Relaxed structures from a DFT study of Li on In's site in In3AlAs4 (P-43m)

They can include metastable forms and reference structures, such as a clean host or a free molecule. Learned potentials proposed many of the starting structures, and made any amorphous part.

A periodic cell (Al6As24In17Li, charge +1, net moment 1 μB), relaxed in HSE06:
48
Lattice="-5.9727 -5.9727 5.9727 -5.9727 5.9727 5.9727 -5.9727 0 -11.9455" pbc="T T T"
As -7.345 -1.388 -10.426
In -9.015 -0.067 -8.834
As -7.304 1.567 -7.501
As -10.511 -1.47 -7.291
Al -5.847 0.143 -5.97
In -8.831 -2.931 -5.875
Al -11.834 0.022 -5.815
In -8.886 2.965 -5.821
As -7.301 -1.291 -4.52
As -10.559 -4.424 -4.423
Li -13.416 -4.347 -4.358
As -13.288 -1.531 -4.413
As -10.354 1.302 -4.301
In -2.989 0.151 -3.053
In -5.926 -2.935 -2.969
In -5.969 2.977 -2.98
As -11.766 -2.839 -2.875
In -14.844 0.014 -2.864
In -11.852 2.988 -2.912
In -8.909 -0.334 -2.619
As -4.488 -1.319 -1.439
As -7.35 1.439 -1.371
As -10.461 4.588 -1.369
As -7.449 -4.299 -1.312
As -16.404 -1.441 -1.322
As -13.25 1.402 -1.311
In -9.168 -2.337 -0.341
Al -17.87 -0.008 0
In -8.877 3.035 0.042
Al -5.895 0.07 0.076
Al -11.813 -0.053 0.156
As -10.396 -4.248 1.276
As -7.363 -1.381 1.43
As -13.388 -1.348 1.546
As -10.409 1.483 1.504
As -4.456 1.506 1.515
As -7.351 4.616 1.489
In -5.957 -2.975 2.979
In -8.834 0.056 3.044
In -14.885 0.124 3.148
In -5.951 3.032 3.073
As -10.565 -1.292 4.517
As -7.391 -4.484 4.599
As -7.324 1.448 4.69
In -9.058 -2.853 5.895
Al -11.96 0.145 6.019
In -8.926 3.088 5.991
As -10.402 1.456 7.463

A periodic cell (Al6As24In17Li), relaxed in HSE06:
48
Lattice="-5.9727 -5.9727 5.9727 -5.9727 5.9727 5.9727 -5.9727 0 -11.9455" pbc="T T T"
In -8.865 0.008 -8.919
As -7.265 1.456 -7.415
As -10.474 4.511 -7.406
Al -5.986 -0.034 -5.956
In -8.89 2.929 -5.992
In -9.055 -3.055 -5.932
As -7.455 -1.456 -4.558
As -10.517 1.433 -4.559
As -10.687 -4.487 -4.473
As -13.289 -1.402 -4.547
As -4.55 1.406 -4.528
Li -12.068 -2.996 -3.035
In -6.005 -2.998 -2.976
In -9.039 -0.063 -2.987
In -14.898 -0.029 -3.01
In -2.971 -0.007 -2.991
In -11.959 2.974 -2.986
In -5.985 2.973 -2.984
As -10.663 -1.461 -1.46
As -4.553 -1.431 -1.444
As -13.416 1.443 -1.421
As -7.429 1.392 -1.444
As -10.516 4.524 -1.424
In -9.048 -2.995 -0.049
Al -17.863 -0.015 -0.005
Al -11.983 0.005 0.001
Al -5.969 -0.006 -0.001
In -8.957 2.962 -0.015
As -7.438 -1.438 1.396
As -10.536 1.437 1.423
As -4.498 1.414 1.431
As -7.394 4.529 1.415
As -13.397 -1.423 1.451
In -15.032 0.021 2.924
In -5.976 -2.978 2.963
In -8.973 0.004 2.97
In -5.936 2.98 2.951
As -7.375 -4.562 4.525
As -10.506 -1.438 4.544
As -4.543 -1.424 4.524
As -13.425 1.421 4.519
As -7.406 1.451 4.501
Al -11.963 -0.004 5.949
Al -5.979 0.028 5.933
In -8.885 -2.994 5.99
In -8.967 2.974 5.962
As -10.521 1.42 7.386
As -7.396 4.532 7.38

A periodic cell (Al6As24In17Li), relaxed in HSE06 with forces of up to 0.11 eV/Å left:
48
Lattice="-5.9727 -5.9727 5.9727 -5.9727 5.9727 5.9727 -5.9727 0 -11.9455" pbc="T T T"
In -8.896 -0.013 -9.008
As -10.467 -1.431 -7.419
As -10.489 4.512 -7.419
As -7.399 1.371 -7.321
Al -11.881 0.049 -6.031
In -9.008 -3.06 -5.925
Al -5.935 -0.05 -5.92
In -8.928 3.003 -5.934
As -13.333 4.529 -4.583
As -10.678 -4.457 -4.479
As -7.451 -1.452 -4.531
As -10.489 1.419 -4.523
As -4.533 1.432 -4.526
Li -12.099 -3.029 -3.042
In -5.992 -3 -2.974
In -14.904 -0.001 -2.968
In -2.973 -0.009 -2.997
In -11.948 2.981 -2.977
In -6.014 2.961 -2.984
In -9.055 -0.115 -2.923
As -10.73 -1.552 -1.498
As -4.535 -1.437 -1.44
As -13.371 1.432 -1.411
As -7.438 1.379 -1.446
As -10.499 4.536 -1.433
In -9.044 -2.946 -0.06
Al -17.842 0.012 -0.007
Al -11.919 -0.028 -0.007
Al -5.978 -0.015 -0.011
In -8.958 2.959 -0.015
As -7.427 -1.44 1.403
As -10.527 1.436 1.432
As -4.524 1.416 1.411
As -7.402 4.531 1.409
As -13.385 -1.394 1.468
In -15.019 0.071 2.937
In -5.955 2.986 2.948
In -5.965 -2.965 2.956
In -8.967 -0.005 2.969
As -7.359 -4.561 4.511
As -10.524 -1.437 4.531
As -13.42 1.437 4.541
As -7.397 1.438 4.508
In -8.938 -3.029 5.923
Al -11.963 0.008 5.956
In -8.951 2.975 5.965
As -7.434 -1.336 7.279
As -10.503 1.419 7.395

A periodic cell (Al6As24In17Li, charge +2), relaxed in DD-RSH-CAM:
48
Lattice="-5.9727 -5.9727 5.9727 -5.9727 5.9727 5.9727 -5.9727 0 -11.9455" pbc="T T T"
As -7.353 -1.378 -10.431
In -9.032 -0.083 -8.826
As -7.317 1.547 -7.5
As -10.559 -1.448 -7.281
As -10.462 4.514 -7.28
Al -5.863 0.155 -5.953
In -8.892 -2.85 -5.84
Al -11.853 0.031 -5.787
In -8.927 2.925 -5.842
As -7.319 -1.259 -4.483
Li -13.434 -4.39 -4.356
As -10.576 -4.414 -4.415
As -13.282 -1.546 -4.393
As -10.351 1.274 -4.266
In -2.972 0.162 -3.072
In -5.868 -2.899 -2.999
As -11.782 -2.87 -2.851
In -14.886 -0.038 -2.872
In -11.829 3.021 -2.943
In -8.932 -0.366 -2.536
As -7.33 -4.395 -1.393
As -4.462 -1.303 -1.443
As -7.32 1.433 -1.408
As -13.37 1.514 -1.376
As -10.478 4.595 -1.352
In -8.938 -2.512 -0.387
Al -17.879 -0.004 0.002
In -8.829 3.055 -0.02
Al -5.87 0.086 0.065
Al -12.199 0.37 0.401
As -10.362 -4.243 1.233
As -7.314 -1.389 1.419
As -13.412 -1.386 1.538
As -10.347 1.485 1.469
As -4.436 1.503 1.508
As -7.339 4.608 1.484
In -11.882 -2.999 2.974
In -5.936 -2.996 2.979
In -8.824 -0.003 3.041
In -14.918 0.112 3.141
In -5.955 3.005 3.063
As -10.552 -1.311 4.522
As -7.379 -4.489 4.596
As -7.329 1.424 4.68
In -9.027 -2.857 5.898
Al -11.918 0.109 6.036
In -8.909 3.08 5.973
As -10.384 1.448 7.451

A periodic cell (Al6As24In17Li, net moment 2 μB), relaxed in DD-RSH-CAM:
48
Lattice="-5.9727 -5.9727 5.9727 -5.9727 5.9727 5.9727 -5.9727 0 -11.9455" pbc="T T T"
As -10.471 -1.422 -7.424
As -10.491 4.519 -7.417
As -7.41 1.37 -7.332
Al -11.881 0.029 -6.007
In -9.026 -3.057 -5.93
Al -5.938 -0.043 -5.932
In -8.927 3.01 -5.941
As -10.696 -4.459 -4.484
As -7.452 -1.446 -4.545
As -10.497 1.431 -4.526
As -4.54 1.434 -4.537
Li -12.06 -3.052 -3.017
In -5.997 -2.99 -2.978
In -14.897 -0.009 -2.976
In -2.975 -0.006 -3.002
In -11.959 2.986 -2.974
In -6.002 2.968 -2.979
In -9.045 -0.092 -2.941
As -10.736 -1.524 -1.509
As -4.545 -1.428 -1.439
As -13.38 1.434 -1.405
As -7.433 1.383 -1.445
As -10.504 4.543 -1.434
In -9.046 -2.949 -0.073
Al -17.849 0.01 -0.013
Al -11.93 -0.009 -0.009
Al -5.984 -0.012 -0.015
In -8.96 2.965 -0.013
As -7.431 -1.436 1.392
As -10.529 1.435 1.432
As -4.536 1.413 1.404
As -7.395 4.529 1.412
As -13.373 -1.388 1.459
In -2.93 -0.012 2.916
In -15.019 0.067 2.926
In -5.97 -2.965 2.952
In -8.97 -0.009 2.971
In -5.954 2.976 2.964
As -7.36 -4.563 4.513
As -13.417 1.428 4.537
As -7.395 1.417 4.526
As -10.513 -1.44 4.554
In -8.915 -3.029 5.953
Al -11.963 0.008 5.959
In -8.961 2.974 5.956
As -7.368 -1.393 7.349
As -7.362 4.527 7.347
As -10.507 1.412 7.394

A periodic cell (Al6As24In17Li, charge -1, net moment 1 μB), relaxed in DD-RSH-CAM with forces of up to 0.14 eV/Å left:
48
Lattice="-5.9727 -5.9727 5.9727 -5.9727 5.9727 5.9727 -5.9727 0 -11.9455" pbc="T T T"
In -8.868 0.028 -8.9
As -7.249 1.492 -7.467
As -10.503 -1.415 -7.412
Al -6.028 -0.005 -5.974
In -8.875 2.921 -6.014
In -9.04 -3.053 -5.933
As -10.498 1.445 -4.556
As -10.667 -4.474 -4.471
As -13.247 -1.453 -4.503
As -7.448 -1.448 -4.543
As -4.557 1.415 -4.539
Li -11.947 -2.966 -2.986
In -6.01 -2.984 -2.971
In -14.863 -0.04 -3.017
In -9.023 -0.042 -2.962
In -2.983 0.005 -2.986
In -11.943 2.984 -2.986
As -10.639 -1.453 -1.467
As -16.437 -1.444 -1.429
As -4.551 -1.428 -1.426
As -13.388 1.446 -1.417
As -7.409 1.413 -1.433
As -10.52 4.546 -1.415
In -9.036 -2.966 -0.046
Al -17.855 -0.003 0.007
Al -11.941 0.007 0.002
Al -5.964 0.009 0.016
In -8.957 2.982 -0.007
As -13.384 -1.417 1.441
As -7.419 -1.437 1.413
As -10.524 1.448 1.445
As -4.495 1.421 1.437
As -7.391 4.541 1.428
In -15.018 0.028 2.922
In -11.949 -2.981 2.989
In -5.962 -2.982 2.985
In -8.956 0.008 2.986
In -5.929 2.991 2.971
As -7.381 -4.559 4.54
As -13.42 1.42 4.535
As -7.388 1.448 4.527
As -10.496 -1.434 4.561
In -8.877 -2.964 6.015
Al -11.954 0.008 5.96
Al -5.976 0.007 5.973
In -8.957 2.98 5.976
As -10.506 1.414 7.404
As -7.393 4.544 7.388

A periodic cell (Al6As24In17Li, charge -2), relaxed in DD-RSH-CAM:
48
Lattice="-5.9727 -5.9727 5.9727 -5.9727 5.9727 5.9727 -5.9727 0 -11.9455" pbc="T T T"
In -8.883 0.029 -8.891
As -7.259 1.495 -7.484
As -10.503 -1.419 -7.399
Al -6.046 0.003 -5.98
In -8.883 2.91 -6.022
In -9.032 -3.062 -5.927
As -10.502 1.435 -4.552
As -10.656 -4.474 -4.46
As -13.237 -1.498 -4.481
As -7.451 -1.444 -4.532
As -4.553 1.421 -4.55
Li -11.942 -2.97 -2.983
In -6.011 -2.979 -2.971
In -14.849 -0.051 -3.046
In -2.986 0.014 -2.987
In -11.943 2.981 -2.986
In -9.033 -0.049 -2.929
As -10.647 -1.493 -1.491
As -16.434 -1.44 -1.44
As -4.547 -1.426 -1.424
As -13.383 1.435 -1.42
As -7.404 1.419 -1.435
As -10.524 4.551 -1.418
In -9.033 -2.927 -0.047
Al -17.843 0.005 0.01
Al -11.909 -0.015 -0.019
Al -5.96 0.02 0.02
In -8.963 2.984 -0.008
As -13.384 -1.421 1.426
As -7.405 -1.436 1.423
As -10.526 1.448 1.447
As -4.488 1.428 1.432
As -7.395 4.544 1.426
In -15.004 0.03 2.915
In -11.953 -2.979 2.977
In -5.959 -2.981 2.995
In -8.957 0.007 2.986
In -5.928 2.995 2.973
As -7.389 -4.553 4.548
As -13.427 1.427 4.542
As -7.386 1.447 4.526
As -10.509 -1.433 4.552
In -8.882 -2.928 6.017
Al -11.956 0.019 5.956
Al -6.005 -0.015 5.994
In -8.952 2.983 5.979
As -10.508 1.418 7.408
As -7.391 4.548 7.39

A periodic cell (Al6As24In17Li, charge +1, net moment 1 μB), relaxed in DD-RSH-CAM:
48
Lattice="-5.9727 -5.9727 5.9727 -5.9727 5.9727 5.9727 -5.9727 0 -11.9455" pbc="T T T"
As -7.343 -1.382 -10.427
In -9.014 -0.066 -8.827
As -7.295 1.571 -7.503
As -10.516 -1.473 -7.285
Al -5.848 0.146 -5.972
In -8.828 -2.932 -5.872
Al -11.834 0.019 -5.812
In -8.882 2.962 -5.822
As -7.302 -1.28 -4.521
As -10.562 -4.421 -4.42
Li -13.413 -4.343 -4.355
As -13.28 -1.533 -4.409
As -10.356 1.3 -4.304
In -2.989 0.153 -3.054
In -5.93 -2.936 -2.972
In -5.971 2.976 -2.982
As -11.756 -2.833 -2.869
In -14.841 0.011 -2.864
In -11.853 2.988 -2.912
In -8.926 -0.338 -2.619
As -4.493 -1.315 -1.438
As -7.352 1.43 -1.373
As -10.464 4.591 -1.367
As -7.452 -4.294 -1.302
As -16.405 -1.439 -1.316
As -13.244 1.395 -1.307
In -9.182 -2.339 -0.344
Al -17.867 -0.005 0.004
In -8.877 3.033 0.04
Al -11.802 -0.064 0.143
Al -5.896 0.071 0.078
As -10.397 -4.249 1.271
As -7.365 -1.386 1.421
As -13.382 -1.341 1.539
As -10.413 1.476 1.497
As -4.454 1.504 1.513
As -7.348 4.618 1.487
In -5.958 -2.978 2.977
In -8.832 0.054 3.043
In -14.883 0.127 3.148
In -5.95 3.031 3.074
As -10.573 -1.286 4.517
As -7.389 -4.486 4.605
As -7.32 1.443 4.697
In -9.056 -2.846 5.896
Al -11.963 0.148 6.02
In -8.927 3.09 5.99
As -10.402 1.451 7.46

A periodic cell (Al6As24In17Li), relaxed in DD-RSH-CAM:
48
Lattice="-5.9727 -5.9727 5.9727 -5.9727 5.9727 5.9727 -5.9727 0 -11.9455" pbc="T T T"
In -8.862 0.011 -8.917
As -7.253 1.458 -7.417
As -10.475 4.514 -7.401
Al -5.986 -0.034 -5.957
In -8.887 2.927 -5.994
In -9.059 -3.056 -5.929
As -7.454 -1.453 -4.562
As -10.518 1.432 -4.562
As -10.698 -4.483 -4.469
As -13.281 -1.401 -4.548
As -4.553 1.403 -4.531
Li -12.071 -2.992 -3.035
In -6.005 -2.998 -2.977
In -9.042 -0.066 -2.986
In -14.897 -0.031 -3.01
In -2.97 -0.007 -2.99
In -11.959 2.974 -2.985
In -5.985 2.972 -2.984
As -10.674 -1.463 -1.461
As -4.556 -1.428 -1.441
As -13.415 1.442 -1.417
As -7.427 1.387 -1.444
As -10.517 4.527 -1.422
In -9.051 -2.994 -0.053
Al -17.861 -0.014 -0.004
Al -11.984 0.004 0
Al -5.969 -0.006 -0.001
In -8.957 2.961 -0.016
As -13.395 -1.42 1.45
As -7.437 -1.437 1.391
As -10.54 1.434 1.42
As -4.5 1.409 1.428
As -7.391 4.531 1.413
In -15.034 0.024 2.923
In -5.976 -2.977 2.962
In -8.973 0.003 2.97
In -5.935 2.98 2.951
As -7.371 -4.566 4.529
As -10.508 -1.437 4.549
As -4.543 -1.421 4.526
As -13.423 1.418 4.522
As -7.403 1.448 4.504
Al -11.963 -0.004 5.948
Al -5.976 0.028 5.932
In -8.883 -2.994 5.992
In -8.967 2.973 5.963
As -10.523 1.415 7.385
As -7.394 4.536 7.377

A periodic cell (Al6As24In17Li), relaxed in DD-RSH-CAM with forces of up to 0.16 eV/Å left:
48
Lattice="-5.9727 -5.9727 5.9727 -5.9727 5.9727 5.9727 -5.9727 0 -11.9455" pbc="T T T"
In -8.87 0.025 -8.996
As -10.453 -1.421 -7.431
As -7.335 1.456 -7.366
As -10.493 4.504 -7.402
Al -11.871 0.031 -6.023
In -9.017 -3.06 -5.945
Al -5.957 -0.019 -5.945
In -8.917 2.984 -5.947
As -7.445 -1.451 -4.555
As -10.693 -4.44 -4.492
As -10.5 1.427 -4.522
As -4.54 1.43 -4.527
Li -12.109 -3.006 -3.068
In -6.001 -2.991 -2.975
In -9.041 -0.104 -2.959
In -14.904 -0.019 -2.955
In -2.981 -0.018 -3
In -11.951 2.992 -2.977
In -6.009 2.965 -2.98
As -10.717 -1.536 -1.474
As -4.548 -1.438 -1.433
As -13.367 1.429 -1.413
As -7.442 1.372 -1.442
As -10.512 4.549 -1.432
In -9.029 -2.958 -0.048
Al -17.851 0.012 -0.009
Al -11.945 -0.017 0.008
Al -5.984 -0.019 -0.008
In -8.969 2.964 -0.015
As -7.422 -1.447 1.406
As -10.53 1.428 1.437
As -4.534 1.399 1.413
As -7.401 4.52 1.412
As -13.393 -1.393 1.471
In -15.031 0.077 2.932
In -5.958 -2.969 2.96
In -8.967 -0.016 2.973
In -5.95 2.978 2.959
As -7.361 -4.573 4.506
As -13.415 1.424 4.54
As -7.4 1.421 4.528
As -10.52 -1.447 4.552
In -8.936 -3.052 5.936
Al -11.966 0.002 5.963
In -8.961 2.979 5.967
As -7.409 -1.381 7.295
As -10.5 1.4 7.399
As -7.366 4.536 7.359

A periodic cell (Al6As24In17Li, atomic moments summing to 1.1 μB), relaxed in r2SCAN+rVV10:
48
Lattice="-5.9727 -5.9727 5.9727 -5.9727 5.9727 5.9727 -5.9727 0 -11.9455" pbc="T T T"
In -8.906 -0.013 -9.009
As -10.486 -1.428 -7.421
As -7.411 1.373 -7.337
Al -11.9 0.027 -6.005
In -9.025 -3.055 -5.933
Al -5.954 -0.042 -5.935
In -8.929 2.993 -5.949
As -10.681 -4.465 -4.485
As -7.452 -1.454 -4.536
As -10.505 1.43 -4.525
As -4.542 1.43 -4.539
Li -12.037 -3.044 -3.008
In -5.998 -2.999 -2.974
In -14.893 -0.013 -2.995
In -2.976 -0.005 -3.003
In -11.959 2.987 -2.973
In -6.005 2.964 -2.986
In -9.042 -0.087 -2.941
As -10.714 -1.512 -1.497
As -16.456 -1.452 -1.448
As -4.54 -1.434 -1.443
As -13.387 1.436 -1.413
As -7.433 1.387 -1.444
As -10.506 4.545 -1.433
In -9.042 -2.95 -0.067
Al -17.849 0.007 -0.014
Al -11.934 -0.006 -0.008
Al -5.978 -0.011 -0.016
In -8.958 2.968 -0.013
As -7.431 -1.433 1.392
As -10.525 1.436 1.433
As -4.526 1.414 1.403
As -7.395 4.53 1.415
As -13.38 -1.398 1.456
In -15.014 0.062 2.928
In -5.98 -2.967 2.953
In -8.969 -0.01 2.972
In -5.947 2.979 2.957
As -7.37 -4.561 4.517
As -10.521 -1.442 4.543
As -13.418 1.427 4.54
As -7.395 1.427 4.514
In -8.915 -3.011 5.954
Al -11.96 0.008 5.96
In -8.957 2.971 5.957
As -7.369 -1.402 7.353
As -10.51 1.422 7.397
As -7.37 4.531 7.355
